DFT results

Q: What does r2SCAN give for the Si_Al-N_i associate in aluminum nitride (charge +1, Cs symmetry, atom: the defect's N, with 1 N, 1 Si and 3 Al as neighbours)?
A: The maximum eigenvalue of the atom's 3×3 on-site Hessian block (all other atoms frozen) is 61.4 eV/Å², the on-site force constant along the intermediate principal axis (all other atoms fixed) is 20.4 eV/Å² and the minimum principal value of the onsite force-constant tensor Φii (all other atoms clamped) is 5.02 eV/Å².